Calculated properties

With r2SCAN, we obtain for Heusler Pd2TiAl (space group Fm-3m) a shear modulus of 32 GPa and an elastic modulus (E) of 91 GPa.